First-principles data

formula & system & theory & remark & log10[uptake rate on Ru(0001) / uptake rate on SiOCH] at 150 °C & log10[uptake rate on Ru(0001) / uptake rate on SiOCH] at 250 °C & log10[uptake rate on Ru(0001) / uptake rate on SiOCH] at 350 °C \\
\hline
clean Ru(0001) vs. SiOCH modelled as methylated a-SiO2 with 2.8 Si-CH3/nm² and 1.4 OH/nm² & initial uptake of (benzene)(1,3-cyclohexadiene)ruthenium after the inhibitor bis(dimethylamino)dimethylsilane (100 Pa; a full layer wherever it stays), precursor at 10 Pa & transition-state theory on optB88-vdW//r²SCAN+rVV10 (no better than guessing on published processes) & r2SCAN+rVV10 missed its lab check on sticking probabilities; first steps on ideal surfaces, not a film's selectivity; one patch of a glass that a learned potential made; the slab may have a lower form; this approach missed its lab check on selectivity; uptake on Ru(0001) may be too high; uptake on SiOCH may be too low & 13.7 & 11.3 & 10.5 \\